DFT results

At the PBE+D3(BJ) level, hafnium diselenide (HfSe2) (P6_3/mmc) shows a formation enthalpy of -1.16 eV per atom. According to WC, a (100)-oriented surface of rutile titanium dioxide (4.6-Å-thick slab) (remark: doubtful: it includes the strain energy of another functional's geometry) has a surface energy σ of 0.77 J/m2. Experimentally, TiO2 (rutile, P42/mnm) has a mean surface energy of 2.2 J/m² (calorimetry). At the PET-OMat-S+D3(BJ) (machine-learned potential) level, a freestanding sheet of indium monosulfide (InS) (R3m) (1 ML) shows a cleavage energy of 0.30 J/m2. According to DFT (r2SCAN), the neutral C interstitial in YLa (R3m) (24-site supercell) has a maximum host-atom displacement of 0.136 angstrom. According to DFT (PBE), a neutral Ga-site vacancy (site 4 of 5) in AlGa5P3Sb3 (P3m1) (36-site supercell) has a mean outward relaxation of the nearest neighbours around the defect of 0.054 angstrom and a maximum host-atom displacement of 0.133 angstrom. According to r2SCAN+D3(BJ), a sheet of InGaS2 (P63mc) (1 layer) has a conduction-band effective mass of 0.23 mₑ. At the PBE0@PBE level, a freestanding sheet of In3Se2S (Cm) (1 ML) shows an electron affinity of 3.84 eV. According to DFT (PBEsol), a (100)-oriented surface of ZnNaP (P4/nmm) (12.0-Å-thick slab) has an electron affinity of 2.96 eV. According to DFT (PBEsol), tetragonal chromium monoboride has a cell parameter a of 2.893 angstrom, a c of 15.54 angstrom, a ρ_calc of 6.417 g/cc, an average nearest-neighbour interatomic distance of 1.953 angstrom and a shortest nearest-neighbor distance of 1.769 angstrom. Experimentally, CrB (I41/amd) has a = 2.94, c = 15.72 Å (MoB type (low-temperature modification)) and a density of 6200 kg/m³, or 6.2 g/cm³ (tetragonal). According to PBE+D3(BJ), the (11-20) surface of InGaP2 (P3m1) (8.0 Å film) (remark: doubtful: it includes the strain energy of another functional's geometry) has a surface energy σ of 0.75 J/m2. According to DFT-LDA, a (100)-oriented surface of AlIn2N3 (Cmc2_1) (5.1-Å-thick slab) (remark: doubtful: it includes the strain energy of another functional's geometry) has a surface energy σ of 1.88 J/m2. At the DFT (PBEsol) level, AlPt3 (I4/mcm) shows a cell parameter a of 5.455 angstrom, a c of 7.822 angstrom, a ρ_calc of 17.47 g/cc, an average nearest-neighbour interatomic distance of 2.618 angstrom and a shortest nearest-neighbor distance of 2.581 angstrom. As measured, AlPt3 (phase not stated) has a density of 17.453 g/cm³ (X-ray). At the DFT (PBEsol) level, the (11-20) surface of La2ScAlO6 (R-3) (8.3 Å film) shows an ionisation energy of 5.91 eV. At the WC level, the (10-10) surface of TiAl (P-3m1) (5.1 Å film) shows an electronic density of states near the Fermi level (within about 0.2 eV) of 1.266 states/eV per atom. According to MEAM (force field), a (001)-oriented surface of Ni3Co2 (Immm) (6.1-Å-thick slab) has a surface energy σ of 2.04 J/m2. According to DFT (PBEsol), a (110)-oriented surface of MoTiN (I4_1md) (4.4-Å-thick slab) has an average nearest-neighbour interatomic distance of 1.952 angstrom, a z_max − z_min of the slab's atomic positions of 2.966 angstrom and a shortest nearest-neighbor distance of 1.878 angstrom. According to GLLB-SC, a sheet of PbSe (Cmcm) (1 layer) has a hole eff. mass (directional harmonic avg.) of 0.160 mₑ. According to DFT (PBEsol), a (110)-oriented surface of ZnMg3O4 (P4/mmm) (4.2-Å-thick slab) has a computed min. direct gap of 2.814 eV. According to DFT (r2SCAN), a (001)-oriented surface of erbium phosphide (ErP) (Fm-3m) (5.6-Å-thick slab) (remark: not the ground state) has a workfunction of 4.04 eV. At the DFT-LDA level, VMo2WS8 (Pmm2) shows an electronic density of states near the Fermi level (within about 0.4 eV) of 0.237 states/eV per atom. At the PET-OMAD-S (machine-learned potential) level, ZnHgSeTe (P3m1) shows a G_VRH of 17.75 GPa, a Young's modulus (Voigt–Reuss–Hill average) of 47.50 GPa, a C11 of 72.20 GPa, a C12 of 39.92 GPa, a C13 of 30.56 GPa and a C33 of 94.97 GPa. At the rSCAN level, Co2NiSiGe (P3m1) shows an electronic density of states near the Fermi level (within about 0.2 eV) of 0.731 states/eV per atom. According to hybrid DFT (HSE06), Al2NP (R3m) has a computed min. direct gap of 0.168 eV. According to hybrid DFT (HSE06), a (010)-oriented surface of InCu2ScO4 (C2/m) (8.1-Å-thick slab) has an electron affinity of 3.00 eV. According to DFT-LDA, a neutral Se vacancy (site 2 of 3) in a sheet of ZrSSe (24-atom cell) has a computed maximum gap around the Fermi energy of 1.036 eV and a computed electronic gap between occupied and empty levels of 0.000 eV. According to PBE0@PBE, Li3SbTe4 (P-43m) has a computed electronic gap between occupied and empty levels of 2.263 eV. According to DFT (PBEsol), a (110)-oriented surface of gold (Au) (Im-3m) (9.3-Å-thick slab) (remark: doubtful: it includes the strain energy of another functional's geometry) has a surface energy σ of 1.13 J/m2. Experiment gives Au (Fm-3m) a mean surface energy of 1.4 J/m² (solid-vapor). According to DFT-LDA, ZrHf5C3N3 (Cm) has a mean nearest-neighbour (NN) distance of zirconium for a coordination number of 6 of 2.274 angstrom and a mean nearest-neighbour (NN) distance of hafnium for a coordination number of 6 of 2.267 angstrom. At the RPBE level, the (11-20) surface of rhombohedral Bi (R-3m) (11.4 Å film) (remark: doubtful) shows an electronic density of states near the Fermi level (within about 0.2 eV) of 0.121 states/eV per atom. At the WC level, Sn-site Sb (next to 4 Si) in SnGeSi (P3m1) (sublattice concentration 1/8) shows an electronic density of states near the Fermi level (within about 0.4 eV) of 0.210 states/eV per atom. According to DFT (PBEsol), a (110)-oriented surface of stishovite (silica) (P4_2/mnm) (8.9-Å-thick slab) has a surface energy σ of 1.47 J/m2. As measured, SiO2 (amorphous) has a mean surface energy of 0.26 J/m² (296 K, total surface energy, anhydrous, heat of solution). According to SevenNet-0+D3(BJ) (machine-learned potential), a freestanding sheet of In2SeS (R3m) (2-layer) has a cleavage energy of 0.29 J/m2.